| crystal | symmetry | method | result |
|---|---|---|---|
| strontium yttrium nickel oxide (SrY2NiO5) | Pnma, #62 | PET-OMat, harmonic, on a structure that the potential relaxed and DFT didn't | minimum optical mode frequency at Γ from a machine-learning force field (MLFF, imaginary modes negative) -77 cm⁻¹; MLIP highest zone-center phonon frequency without the non-analytical correction 612 cm⁻¹; lowest vibrational wavenumber among modes that double the unit cell (machine-learned force field, negative when imaginary) -73 cm⁻¹; frequency of the most unstable phonon mode with a machine-learned interatomic potential (negative, or 0 if all modes are stable) -77 cm⁻¹; phonon ω_max (MLIP) 634 cm⁻¹ |
| GaTiSbO6 | P21212, #18 | PET-MAD, harmonic, on a structure that the potential relaxed and DFT didn't | minimum optical mode frequency at Γ from a machine-learning force field (MLFF, imaginary modes negative) 35 cm⁻¹; MLIP highest zone-center phonon frequency without the non-analytical correction 800 cm⁻¹; lowest vibrational wavenumber among modes that double the unit cell (machine-learned force field, negative when imaginary) 35 cm⁻¹; frequency of the most unstable phonon mode with a machine-learned interatomic potential (negative, or 0 if all modes are stable) 0 cm⁻¹; phonon ω_max (MLIP) 801 cm⁻¹; MLIP-predicted mean phonon wavenumber 392 cm⁻¹ |
| Sr-Cu-In compound SrCuIn5 | Cmmm, #65 | PET-MAD, harmonic, on a structure that the potential relaxed and DFT didn't | minimum optical mode frequency at Γ from a machine-learning force field (MLFF, imaginary modes negative) 21 cm⁻¹; MLIP highest zone-center phonon frequency without the non-analytical correction 215 cm⁻¹; lowest vibrational wavenumber among modes that double the unit cell (machine-learned force field, negative when imaginary) 11 cm⁻¹; frequency of the most unstable phonon mode with a machine-learned interatomic potential (negative, or 0 if all modes are stable) 0 cm⁻¹; phonon ω_max (MLIP) 215 cm⁻¹; MLIP-predicted mean phonon wavenumber 100 cm⁻¹ |
| Sr2WO4S | P-1, #2 | PET-MAD, harmonic, on a structure that the potential relaxed and DFT didn't | minimum optical mode frequency at Γ from a machine-learning force field (MLFF, imaginary modes negative) 20 cm⁻¹; MLIP highest zone-center phonon frequency without the non-analytical correction 926 cm⁻¹; lowest vibrational wavenumber among modes that double the unit cell (machine-learned force field, negative when imaginary) 10 cm⁻¹; frequency of the most unstable phonon mode with a machine-learned interatomic potential (negative, or 0 if all modes are stable) 0 cm⁻¹; phonon ω_max (MLIP) 932 cm⁻¹; MLIP-predicted mean phonon wavenumber 298 cm⁻¹ |
| cobalt indium phosphide (Co3In2P4) | Pm, #6 | PET-OMat, harmonic, on a structure that the potential relaxed and DFT didn't | minimum optical mode frequency at Γ from a machine-learning force field (MLFF, imaginary modes negative) -16 cm⁻¹; MLIP highest zone-center phonon frequency without the non-analytical correction 455 cm⁻¹; lowest vibrational wavenumber among modes that double the unit cell (machine-learned force field, negative when imaginary) -164 cm⁻¹; frequency of the most unstable phonon mode with a machine-learned interatomic potential (negative, or 0 if all modes are stable) -164 cm⁻¹; phonon ω_max (MLIP) 457 cm⁻¹ |
| platinum gallium telluride (Pt2Ga2Te5) | C2/m, #12 | PET-MAD, harmonic, on a structure that the potential relaxed and DFT didn't | minimum optical mode frequency at Γ from a machine-learning force field (MLFF, imaginary modes negative) 32 cm⁻¹; MLIP highest zone-center phonon frequency without the non-analytical correction 239 cm⁻¹; lowest vibrational wavenumber among modes that double the unit cell (machine-learned force field, negative when imaginary) 13 cm⁻¹; frequency of the most unstable phonon mode with a machine-learned interatomic potential (negative, or 0 if all modes are stable) 0 cm⁻¹; phonon ω_max (MLIP) 245 cm⁻¹; MLIP-predicted mean phonon wavenumber 120 cm⁻¹ |
| TaMnSi2 | Cmmm | PET-OMat, harmonic, on a structure that the potential relaxed and DFT didn't | minimum optical mode frequency at Γ from a machine-learning force field (MLFF, imaginary modes negative) 80 cm⁻¹; MLIP highest zone-center phonon frequency without the non-analytical correction 482 cm⁻¹; lowest vibrational wavenumber among modes that double the unit cell (machine-learned force field, negative when imaginary) 62 cm⁻¹; frequency of the most unstable phonon mode with a machine-learned interatomic potential (negative, or 0 if all modes are stable) 0 cm⁻¹; phonon ω_max (MLIP) 482 cm⁻¹; MLIP-predicted mean phonon wavenumber 255 cm⁻¹ |
| barium zirconium oxide (Ba3ZrO5) | C2, #5 | PET-MAD, harmonic, on a structure that the potential relaxed and DFT didn't | minimum optical mode frequency at Γ from a machine-learning force field (MLFF, imaginary modes negative) 57 cm⁻¹; MLIP highest zone-center phonon frequency without the non-analytical correction 653 cm⁻¹; lowest vibrational wavenumber among modes that double the unit cell (machine-learned force field, negative when imaginary) 32 cm⁻¹; frequency of the most unstable phonon mode with a machine-learned interatomic potential (negative, or 0 if all modes are stable) 0 cm⁻¹; phonon ω_max (MLIP) 749 cm⁻¹; MLIP-predicted mean phonon wavenumber 236 cm⁻¹ |